oxygen vacancy in a stack of (010)-oriented monoclinic HfO2 between two TiN(001) electrodes, 9.9 Å from the electrode's outer plane at interface 1, in the monoclinic HfO2, at a site bonded to 3 Hf, 9.4×10¹³ per cm² by hybrid DFT (HSE06) (remark: one site in one model) → charge state at the electrode Fermi level 0.00 e, Bader electron transfer from the defect to the electrode 0.00, minimum Hf-Hf distance across the vacant site 3.28 angstrom